Computed values

| formula | symmetry | theory | theoretical bandgap energy [eV] |
|---|---|---|---|
| Na2TaNbO6 | Fm-3m | HSE06@PBE | 3.8 |